LAK on r2SCAN geometries gives Sb-doped MgZnO$_2$ (Pmc2₁), 6.25% Sb_Mg, 1.3×10²¹ cm⁻³ (ordered alloy, periodic array of neutral dopants, at the undoped r2SCAN lattice, site symmetry m, no spin-orbit coupling) (remark: not checked against measurements; another form is close in energy, and other methods may prefer it; one dopant per cell can't show mixed charge states) a number of conduction-band electrons per donor of 1. HSE06 on r2SCAN geometries gives heavily germanium-doped BAs (F-43m, 1.1×10²¹ dopant atoms/cm³ on 3.12% of the boron sites) (periodic array of neutral dopants, at the undoped r2SCAN lattice, no spin-orbit coupling) (remark: not checked against measurements) a number of conduction-band electrons per donor of 1 and a calculated E$_g$ (undoped host) of 1.825 eV. HSE06 on r2SCAN geometries gives B-substituted InGaZnO$_4$ (R3m, 11.1% of the Zn sublattice, 1.4×10²¹ cm⁻³) (crystal with Ga and Zn in separate layers, periodic array of neutral dopants, at the undoped r2SCAN lattice, site symmetry m, no spin-orbit coupling) (remark: not checked against measurements; another form is close in energy, and other methods may prefer it) a number of conduction-band electrons per donor of 1. r²SCAN gives GaAlAs2 (P-4m2) with Si on 6.25% of the Al sites (6.8×10²⁰ cm⁻³) (ordered alloy, periodic array of neutral dopants, at the undoped r2SCAN lattice, no spin-orbit coupling) (remark: not checked against measurements) a number of conduction-band electrons per donor of 1.